Simulation summary

When ordered Mg0.25Cd0.5Hg0.25S in I-42m, #121 (+1% biaxial strain in the (001) plane) is calculated with mBEEF, the V/N is 25 A^3/atom.